Calculated properties

Crystal; Space group; System; Theory; Remark; Result
rhombohedral MnAl₂TiO₆; R3; biaxially strained by +0.5% in the (0001) plane; SevenNet-l3i5 (machine-learned potential); not the ground state; volume 10 Å³/atom
tetragonal Ta₃PdNi₂; P4/mmm; -; RPA@r2SCAN; -; energy of formation -0.2 eV/atom
B2 VRu; -; -; RPA@PBEsol; doubtful: it includes the strain energy of another functional's geometry; energy of formation -0.3 eV/atom
orthorhombic Fe₄Co₂PtNi₃; Amm2; pressurized to 9 GPa; r2SCAN meta-GGA; -; "density of states within about 0.2 eV of the Fermi level 0.651 states/eV per atom; spin polarisation near the Fermi level -61.46 %; largest spin moment on one atom 3.010 μB"
orthorhombic PdGe (palladium monogermanide); Cmcm; -; r2SCAN meta-GGA; -; bulk modulus 137 GPa
tetragonal Ir₅Pt; P4/mmm; -; r2SCAN meta-GGA; -; "lattice constant a 2.730 Å; lattice constant c 11.65 Å; density 22.11 g/cm³; mean distance to the nearest neighbour 2.703 Å"
orthorhombic InBSbAs; Pmm2; -; PET-OMat-S (machine-learned potential); -; "shear modulus (Hill average) 19.72 GPa; Young's modulus (Hill average) 53.54 GPa; Poisson's ratio (Hill average) 0.357; Vickers hardness (empirical estimate) 2.978 GPa; longitudinal speed of sound in a polycrystal 3.947 km/s; transverse speed of sound in a polycrystal 1.860 km/s"
cubic Ba₂NdRuO₆; Fm3̄m; -; DFT (PBEsol); -; "lattice constant a 8.334 Å; density 7.068 g/cm³; mean distance to the nearest neighbour 2.187 Å"
tetragonal FeCoAl; I4mm; cell parameters taken from FeCoGa; DFT (PBEsol); -; "mean distance to the nearest neighbour 2.429 Å; mean distance from the Al site to its 14 nearest neighbours 2.640 Å"
cubic NiZnC₆N₆; Fm3̄m; -; MACE-MPA-0 (machine-learned potential); -; "longitudinal speed of sound in a polycrystal 6.756 km/s; transverse speed of sound in a polycrystal 2.747 km/s; elastic Debye temperature 343.2 K"
Na2H4InO4Cl; P4/nmm; -; DD-r2SCANH; -; calculated band gap 7.4 eV
graphite (carbon); P6₃/mmc; +1.5% [11̄00] uniaxial strain; r2SCAN+rVV10; -; mean transverse strain -0.042 %